First-principles data

Compound & Space group & System & Functional & Remark & Result \\
\hline
Ga1 In1 O4 Zn1 & P2/m & substitutional Mn impurity at the Ga site, cations ordered, energetically most favourable configuration at each charge & DD-r²SCAN & not checked against measurements & transition level above valence band (+1/0) 1.40 eV; pressure coefficient of the transition level's height above the valence band (+1/0) 0 meV/GPa; pressure coefficient of the transition level's depth below the conduction band (+1/0) 23 meV/GPa \\
H-covered Si(111) with one adatom bound to each topmost Si & - & etch step (*Si)GeF3 + HCl(g) → *SiH + GeClF3(g) (HCl breaking the last Ge-Si back bond), 1.15 nm² supercell & r²SCAN+rVV10 & - & Ge-Cl distance at the transition state (a bond that the reaction forms) 2.43 Å; Si-H distance at the transition state (a bond that the reaction forms) 1.78 Å; Cl-H distance at the transition state (a bond that the reaction breaks) 1.76 Å; Ge-Si distance at the transition state (a bond that the reaction breaks) 2.65 Å; lower bound on the transition state's imaginary frequency 850 cm-1 \\
SiH$_3$CH$_3$ on Si-terminated RhSi(011) in the MnP structure, indexed with b < a < c & - & - & rev-vdW-DF2 & this method missed its lab check on binding energies & harmonic free energy of adsorption at 10 Pa (200 °C) 0.63 eV; harmonic free energy of adsorption at 10 Pa (300 °C) 0.85 eV; harmonic free energy of adsorption at 10 Pa (400 °C) 1.08 eV \\
gas-phase oxidative addition Ru(chd)(CO)2 + SiH4 → RuH(SiH3)(chd)(CO)2 & - & chd: 1,3-cyclohexadiene & ωB97X-D3(BJ) & - & Hirshfeld charge on the Ru in the first reactant 0.30 e; Si-H distance (reacting bond in the second reactant) 1.48 Å; Si-H Mayer bond order (reacting bond in the second reactant) 0.96; Hirshfeld charge on the Si in the second reactant 0.29 e \\